DFT results

According to r2SCAN shifted to the HSE06 gap, TlClO4 (Pnma) has an E_onset (direct absorption, α = 1/μm) of 6.49 eV, a calculated E_onset − Eg of 0.28 eV, an E_onset (direct absorption, α = 10/μm) of 6.69 eV, an absorption coefficient at 589 nm from direct transitions of 0.00 per μm and a limiting efficiency of a 0.5-micrometre-thick solar cell based on the direct absorption spectrum of 0.0 %.

According to r2SCAN+U shifted to the HSE06 gap, VZnF₆ (C2/m) has an E_onset (direct absorption, α = 1/μm) of 3.40 eV, a calculated E_onset − Eg of 0.06 eV, an E_onset (direct absorption, α = 10/μm) of 6.12 eV, an absorption coefficient at 589 nm from direct transitions of 0.00 per μm and a limiting efficiency of a 0.5-micrometre-thick solar cell based on the direct absorption spectrum of 0.8 %.

According to r2SCAN+rVV10 shifted to the HSE06 gap, CaBa₂S₃ (P-3m1) has an E_onset (direct absorption, α = 1/μm) of 3.39 eV, a calculated E_onset − Eg of 0.37 eV, an E_onset (direct absorption, α = 10/μm) of 3.58 eV, an absorption coefficient at 589 nm from direct transitions of 0.00 per μm and a limiting efficiency of a 0.5-micrometre-thick solar cell based on the direct absorption spectrum of 1.5 %.

At the r2SCAN shifted to the HSE06 gap level, Na4PdP2S8 (P-1) shows an E_onset (direct absorption, α = 1/μm) of 2.98 eV, a calculated E_onset − Eg of 0.24 eV, an E_onset (direct absorption, α = 10/μm) of 3.75 eV, an absorption coefficient at 589 nm from direct transitions of 0.00 per μm and a limiting efficiency of a 0.5-micrometre-thick solar cell based on the direct absorption spectrum of 4.6 %.

According to r2SCAN+rVV10 shifted to the HSE06 gap, C₄H₉N₄Sb (P-1) has an E_onset (direct absorption, α = 1/μm) of 3.77 eV, a calculated E_onset − Eg of 0.24 eV, an E_onset (direct absorption, α = 10/μm) of 4.77 eV, an absorption coefficient at 589 nm from direct transitions of 0.00 per μm and a limiting efficiency of a 0.5-micrometre-thick solar cell based on the direct absorption spectrum of 0.4 %.

According to r2SCAN shifted to the HSE06 gap, Li₆NBr₃ (P2₁/c) has an E_onset (direct absorption, α = 1/μm) of 3.65 eV, a calculated E_onset − Eg of 0.17 eV, an E_onset (direct absorption, α = 10/μm) of 4.46 eV, an absorption coefficient at 589 nm from direct transitions of 0.00 per μm and a limiting efficiency of a 0.5-micrometre-thick solar cell based on the direct absorption spectrum of 0.8 %.

According to r2SCAN+U shifted to the HSE06 gap, Sr₂Fe₂F₁₀·H₂O (Cmce) has an E_onset (direct absorption, α = 1/μm) of 5.32 eV, a calculated E_onset − Eg of 0.22 eV, an E_onset (direct absorption, α = 10/μm) of 5.67 eV, an absorption coefficient at 589 nm from direct transitions of 0.00 per μm and a limiting efficiency of a 0.5-micrometre-thick solar cell based on the direct absorption spectrum of 0.0 %.

At the r2SCAN+U shifted to the HSE06 gap level, Mn₆O₇F₅ (P1) shows an E_onset (direct absorption, α = 1/μm) of 3.00 eV, a calculated E_onset − Eg of 0.02 eV, an E_onset (direct absorption, α = 10/μm) of 3.19 eV, an absorption coefficient at 589 nm from direct transitions of 0.00 per μm and a limiting efficiency of a 0.5-micrometre-thick solar cell based on the direct absorption spectrum of 4.4 %.

At the r2SCAN+U+rVV10 shifted to the HSE06 gap level, FeBr₂ (Ibam) shows an E_onset (direct absorption, α = 1/μm) of 3.75 eV, a calculated E_onset − Eg of 0.22 eV, an E_onset (direct absorption, α = 10/μm) of 4.42 eV, an absorption coefficient at 589 nm from direct transitions of 0.00 per μm and a limiting efficiency of a 0.5-micrometre-thick solar cell based on the direct absorption spectrum of 0.5 %.

According to r2SCAN shifted to the HSE06 gap, Mo₃HfCs₂O₁₂ (C2/c) has an E_onset (direct absorption, α = 1/μm) of 5.37 eV, a calculated E_onset − Eg of 0.09 eV, an E_onset (direct absorption, α = 10/μm) of 5.49 eV, an absorption coefficient at 589 nm from direct transitions of 0.00 per μm and a limiting efficiency of a 0.5-micrometre-thick solar cell based on the direct absorption spectrum of 0.0 %.

According to r2SCAN+rVV10 shifted to the HSE06 gap, C10H10Cl2N2O (P-1) has an E_onset (direct absorption, α = 1/μm) of 4.86 eV, a calculated E_onset − Eg of 0.10 eV, an E_onset (direct absorption, α = 10/μm) of 5.07 eV, an absorption coefficient at 589 nm from direct transitions of 0.00 per μm and a limiting efficiency of a 0.5-micrometre-thick solar cell based on the direct absorption spectrum of 0.0 %.

At the r2SCAN shifted to the HSE06 gap level, In₂Na₂SiS₆ (Cc) shows an E_onset (direct absorption, α = 1/μm) of 3.64 eV, a calculated E_onset − Eg of 0.18 eV, an E_onset (direct absorption, α = 10/μm) of 4.27 eV, an absorption coefficient at 589 nm from direct transitions of 0.00 per μm and a limiting efficiency of a 0.5-micrometre-thick solar cell based on the direct absorption spectrum of 0.8 %.